Computed values

Na$_{2}$Hg(HF$_{2}$)F$_{4}$ [#58] by r²SCAN -> field gradient Vzz (Hg) 24.4 ×10²¹ V/m², field gradient's asymmetry (Hg) 0.32
Hf6Ru5Ir [Immm] by r²SCAN -> field gradient Vzz (Ir) 1.83 ×10²¹ V/m², field gradient's asymmetry (Ir) 0.06, quadrupole coupling size (Ir) 36.1 MHz, highest NQR line (Ir) 18.1 MHz
Zr$_{3}$Ir$_{2}$CuZn$_{2}$Al [#38] by r²SCAN -> field gradient Vzz (Ir) 38.0 ×10²¹ V/m², field gradient's asymmetry (Ir) 0.13, quadrupole coupling size (Ir) 749 MHz, highest NQR line (Ir) 376 MHz
Zr$_{3}$Pt [#63] by r²SCAN -> field gradient Vzz (Pt) 37.2 ×10²¹ V/m², field gradient's asymmetry (Pt) 0.01
NiCuAu [#63] by r²SCAN -> field gradient Vzz (Au) 5.03 ×10²¹ V/m², field gradient's asymmetry (Au) 0.36, quadrupole coupling size (Au) 66.6 MHz, highest NQR line (Au) 34.0 MHz
Tl2HgMnCl6 [C2/m] by r²SCAN+U+rVV10 -> field gradient Vzz (Hg) -12.2 ×10²¹ V/m², field gradient's asymmetry (Hg) 0.42, quadrupole coupling size (Hg) 114 MHz, highest NQR line (Hg) 58.6 MHz
BaPd$_{2}$Au [#166] by r²SCAN -> field gradient Vzz (Au) 33.8 ×10²¹ V/m², field gradient's asymmetry (Au) 0.00, quadrupole coupling size (Au) 447 MHz, highest NQR line (Au) 224 MHz
Sc4RhPd2Au [R-3m] by r²SCAN -> field gradient Vzz (Au) -0.39 ×10²¹ V/m², field gradient's asymmetry (Au) 0.00, quadrupole coupling size (Au) 5.17 MHz, highest NQR line (Au) 2.59 MHz
CrAuSn$_{4}$ [#124] by r²SCAN -> field gradient Vzz (Au) 5.34 ×10²¹ V/m², field gradient's asymmetry (Au) 0.00
HgGaSCl [#156] by r²SCAN+rVV10 -> field gradient Vzz (Hg) 4.85 ×10²¹ V/m², field gradient's asymmetry (Hg) 0.00, quadrupole coupling size (Hg) 45.4 MHz, highest NQR line (Hg) 22.7 MHz
NiPd$_{6}$In [#123] by r²SCAN -> field gradient Vzz (Ni) 1.28 ×10²¹ V/m², field gradient's asymmetry (Ni) 0.23, quadrupole coupling size (Ni) 5.00 MHz, highest NQR line (Ni) 2.52 MHz, field gradient Vzz (In) 1.15 ×10²¹ V/m², field gradient's asymmetry (In) 0.42
Pd$_{2}$AuIn [#51] by r²SCAN -> field gradient Vzz (Au) -4.72 ×10²¹ V/m², field gradient's asymmetry (Au) 0.94, quadrupole coupling size (Au) 62.4 MHz, highest NQR line (Au) 35.5 MHz
La2NiIr3Ga4 [P-4m2] by r²SCAN -> field gradient Vzz (Ni) 0.02 ×10²¹ V/m²
CaLaIrGe$_{2}$ [#12] by r²SCAN -> field gradient Vzz (Ir) 16.9 ×10²¹ V/m², field gradient's asymmetry (Ir) 0.02, quadrupole coupling size (Ir) 333 MHz, highest NQR line (Ir) 167 MHz
Ca$_{2}$Mg$_{3}$Ir$_{2}$ [#12] by r²SCAN -> field gradient Vzz (Ir) -14.7 ×10²¹ V/m², field gradient's asymmetry (Ir) 0.94
MgPdPtZn [#119] by r²SCAN -> field gradient Vzz (Pt) 15.8 ×10²¹ V/m², field gradient's asymmetry (Pt) 0.00
Sr4Pd3Au [Pmm2] by r²SCAN -> field gradient Vzz (Au) 21.2 ×10²¹ V/m², field gradient's asymmetry (Au) 0.26, quadrupole coupling size (Au) 281 MHz, highest NQR line (Au) 142 MHz
CaAu2Si [Cmcm] by r²SCAN -> field gradient Vzz (Au) -17.2 ×10²¹ V/m², field gradient's asymmetry (Au) 0.09
AuSn2P [R-3m] by r²SCAN -> field gradient Vzz (Au) -11.9 ×10²¹ V/m², field gradient's asymmetry (Au) 0.00, quadrupole coupling size (Au) 157 MHz, highest NQR line (Au) 78.6 MHz
K4Ce3HfS8 [R-3m] by r²SCAN+rVV10 -> field gradient Vzz (Hf) -2.72 ×10²¹ V/m², field gradient's asymmetry (Hf) 0.01, quadrupole coupling size (Hf) 222 MHz, highest NQR line (Hf) 47.5 MHz
Mg$_{2}$PtSn$_{2}$ [#12] by r²SCAN -> field gradient Vzz (Pt) -12.6 ×10²¹ V/m², field gradient's asymmetry (Pt) 0.38